At the r2SCAN (our DFT code, on a learned potential's structure, lead ang: 28, mesh ang: 28, transmission mesh ang: 180) level, the (10-11) ruthenium grain boundary shows a GB resistance-area product (RA) of 0.269 fΩ m².
At the r2SCAN (CP2K, on a learned potential's structure, mesh ang: 28, transmission mesh ang: 130) level, a Σ19(331) grain boundary in Cu with O for its roomy atom and its tight atom taken out, in a 2-fold cell shows a GB resistance-area product (RA) of 0.776 fΩ m².
At the LDA (CP2K, on a learned potential's structure, transmission mesh ang: 130) level, a Σ17(410) grain boundary in Cu with its roomy atom taken out shows a GB resistance-area product (RA) of 0.263 fΩ m².
According to LDA (CP2K, on a learned potential's structure, mesh ang: 28, transmission mesh ang: 130), a Σ9(114) grain boundary in Mo (structure 2) with S at interstitial site 1 has a GB resistance-area product (RA) of 1.188 fΩ m².
At the r2SCAN (CP2K, on a learned potential's structure, mesh ang: 28, transmission mesh ang: 130) level, a 2-fold supercell of the (10-12) grain boundary in ruthenium with carbon replacing the host atom at the more open site shows a GB resistance-area product (RA) of 0.721 fΩ m².
At the LDA (SIESTA, on a learned potential's structure, basis: double-ζ polarised, mesh ang: 28, transmission mesh ang: 130) level, Rh Σ11(113) GB + C (interstitial, site 1) shows a GB resistance-area product (RA) of 0.433 fΩ m².
According to r2SCAN (our DFT code, on a learned potential's structure), the Σ3(111) grain boundary of tungsten with solute Cl in interstice 2 has a GB resistance-area product (RA) of 2.046 fΩ m².
At the r2SCAN (CP2K, on a learned potential's structure, f shell: True) level, the Σ11(113) iridium grain boundary interstitially co-doped with silicon at site 1 and boron at sites 2 and 3 in a 2-fold cell shows a GB resistance-area product (RA) of 1.045 fΩ m².
At the r2SCAN (CP2K, on a learned potential's structure, mesh ang: 28, transmission mesh ang: 130) level, a Σ3 (110) twist boundary in copper with carbon replacing the host atom at the compressed site shows a GB resistance-area product (RA) of 0.51 fΩ m².
According to LDA (CP2K, on a learned potential's structure, grid ry: 600, mesh ang: 28, transmission mesh ang: 130), a Σ5(310) molybdenum grain boundary with co-segregated interstitial oxygen (site 1) and interstitial sulfur (site 2) has a GB resistance-area product (RA) of 1.587 fΩ m².
At the r2SCAN (CP2K, on a learned potential's structure, mesh ang: 28, transmission mesh ang: 130) level, a Σ = 9 (221) grain boundary in Cu with solute S in interstitial void 2 shows a GB resistance-area product (RA) of 0.69 fΩ m².
At the r2SCAN (our DFT code, on a learned potential's structure) level, the Ru (11-23) GB co-doped with S (interstitial positions 1 and 2) and O (small-volume substitutional position) and containing a vacancy at the large-volume site shows a GB resistance-area product (RA) of 0.91 fΩ m².
At the r2SCAN (our DFT code, on a learned potential's structure) level, a Σ13(510) grain boundary in Mo with a vacancy at the tight site in a 2-fold supercell shows a GB resistance-area product (RA) of 0.815 fΩ m².
According to LDA (CP2K, on a learned potential's structure, grid ry: 600, mesh ang: 28, transmission mesh ang: 130), a Σ9(221) grain boundary in Rh with Si in hole 2 and B for its roomy atom and Si for its tight atom has a GB resistance-area product (RA) of 0.804 fΩ m².
At the LDA (CP2K, on a learned potential's structure) level, Mo Σ11(113) GB + O (interstitial, site 1) shows a GB resistance-area product (RA) of 0.982 fΩ m².